Computed values

| Compound | Symmetry | System | Method | Calculated band gap E<sub>g</sub> [eV] |
|---|---|---|---|---|
| Zr<sub>2</sub>Nb<sub>2</sub>VN<sub>5</sub> | P3m1, trigonal | on the lattice of Ta2Nb2VN5 | HISS | 0.00 |
| Rb<sub>2</sub>PdS<sub>2</sub> | Immm, orthorhombic | +1% uniaxial strain along [100] | hybrid DFT (HSE06) | 2.24 |
| BaTiP<sub>2</sub>S<sub>8</sub> | P-3, trigonal | - | hybrid DFT (HSE06) | 1.59 |
| W2N | R-3m | at 8 GPa | DFT (r2SCAN) | 0.00 |